Q: What does ωB97M-V//ωB97X-D3(BJ) give for gaseous SnFCl3 (name: trichlorofluorotin)?
A: The contribution of chlorine 3p atomic orbitals to the molecular orbital that loses an electron on vertical ionization is 99 % and the RMS radius of the vertically ionized orbital is 2.2 Å.

Q: What does ωB97M-V//ωB97X-D3(BJ) give for gaseous [InCl3]2 (name: indium trichloride dimer)?
A: The contribution of chlorine 3p atomic orbitals to the molecular orbital that loses an electron on vertical ionization is 99 % and the RMS radius of the vertically ionized orbital is 2.0 Å.

Q: What does ωB97M-V//ωB97X-D3(BJ) give for gaseous GaCl3(CO) (name: carbonyltrichlorogallium)?
A: The contribution of chlorine 3p atomic orbitals to the molecular orbital that loses an electron on vertical ionization is 100 % and the RMS radius of the vertically ionized orbital is 2.4 Å.

Q: What does ωB97M-V//ωB97X-D3(BJ) give for gaseous ScCl3(AsH3) (name: (arsine)trichloroscandium)?
A: The contribution of chlorine 3p atomic orbitals to the molecular orbital that loses an electron on vertical ionization is 100 % and the RMS radius of the vertically ionized orbital is 2.5 Å.

Task: estimate the ωB97M-V//ωB97X-D3(BJ) result for gaseous SnCl4(NCMe) (name: (acetonitrile)tetrachlorotin).
Answer: contribution of chlorine 3p atomic orbitals to the molecular orbital that loses an electron on vertical ionization 99 % and RMS radius of the vertically ionized orbital 1.9 Å

Task: estimate the ωB97M-V//ωB97X-D3(BJ) result for gaseous LaCl3 (name: lanthanum trichloride).
Answer: contribution of chlorine 3p atomic orbitals to the molecular orbital that loses an electron on vertical ionization 96 % and RMS radius of the vertically ionized orbital 2.7 Å

Task: estimate the ωB97M-V//ωB97X-D3(BJ) result for gaseous TiCl3(OiPr) (name: trichloro(isopropoxo)titanium).
Answer: contribution of chlorine 3p atomic orbitals to the molecular orbital that loses an electron on vertical ionization 38 %, contribution of oxygen 2p atomic orbitals to the molecular orbital that loses an electron on vertical ionization 36 %, contribution of carbon 2p atomic orbitals to the molecular orbital that loses an electron on vertical ionization 13 %, contribution of hydrogen 1s atomic orbitals to the molecular orbital that loses an electron on vertical ionization 10 % and RMS radius of the vertically ionized orbital 2.3 Å

Q: What does ωB97M-V//ωB97X-D3(BJ) give for gaseous CuCl(NH3) (name: amminechlorocopper)?
A: The contribution of chlorine 3p atomic orbitals to the molecular orbital that loses an electron on vertical ionization is 56 %, the contribution of copper 3d atomic orbitals to the molecular orbital that loses an electron on vertical ionization is 43 % and the RMS radius of the vertically ionized orbital is 1.5 Å.

Q: What does ωB97M-V//ωB97X-D3(BJ) give for gaseous AgCl(NH3) (name: amminechlorosilver)?
A: The contribution of chlorine 3p atomic orbitals to the molecular orbital that loses an electron on vertical ionization is 89 %, the contribution of silver 4d atomic orbitals to the molecular orbital that loses an electron on vertical ionization is 10 % and the RMS radius of the vertically ionized orbital is 1.4 Å.

Task: estimate the ωB97M-V//ωB97X-D3(BJ) result for gaseous AlHFCl (name: chlorofluorohydridoaluminium).
Answer: contribution of chlorine 3p atomic orbitals to the molecular orbital that loses an electron on vertical ionization 70 %, contribution of hydrogen 1s atomic orbitals to the molecular orbital that loses an electron on vertical ionization 21 % and RMS radius of the vertically ionized orbital 1.8 Å

Q: What does ωB97M-V//ωB97X-D3(BJ) give for gaseous ScCl3(OMe2) (name: trichloro(dimethyl ether)scandium)?
A: The contribution of chlorine 3p atomic orbitals to the molecular orbital that loses an electron on vertical ionization is 100 % and the RMS radius of the vertically ionized orbital is 2.5 Å.

Q: What does ωB97M-V//ωB97X-D3(BJ) give for gaseous B(SiH3)Cl2 (name: dichloro(silyl)borane)?
A: The contribution of chlorine 3p atomic orbitals to the molecular orbital that loses an electron on vertical ionization is 48 %, the contribution of silicon 3p atomic orbitals to the molecular orbital that loses an electron on vertical ionization is 26 %, the contribution of boron 2p atomic orbitals to the molecular orbital that loses an electron on vertical ionization is 8 %, the contribution of hydrogen 1s atomic orbitals to the molecular orbital that loses an electron on vertical ionization is 8 %, the contribution of boron 2s atomic orbitals to the molecular orbital that loses an electron on vertical ionization is 5 % and the proportion of the orbital vacated on vertical ionisation lying outside the occupied shells of the free atoms is 5 %.